Computed values

a-HfO2 (6.7 F/nm²), surface Hf atom (bonded to 5 O and F; 4.0 Å below the adsorbate-free surface's top heavy atom) beside reacted SiCl4 (split into Cl3Si (on O) and Cl (on Hf)), adsorbed at an areal density of 0.84/nm² by r²SCAN on r²SCAN+rVV10 geometries (remark: one small patch, and a learned potential made the glass; the surface is metastable, as it has a lower form; other products may be lower) => net Bader charge of the hafnium atom in the ground state 2.66 e, Hf Bader charge (core-hole state, incl. hole charge) 2.79 e